Within PET-MAD-S 1.6 (machine-learned potential), ScAlN2 [R-3m] is found to have an E_f of -1.80 eV atom⁻¹.
In5AlP5Sb [P3m1] was studied in PBEsol+D3(BJ) (remark: doubtful: it includes the strain energy of another functional's geometry), where its E_f equals -0.11 eV atom⁻¹.
Fe7Al [Fm-3m] was studied in optB86b-vdW, where its E_f equals 0.00 eV atom⁻¹.
HgZn4Se2Te3 [R3m] was studied in r²SCAN, where its E_f equals -0.53 eV atom⁻¹.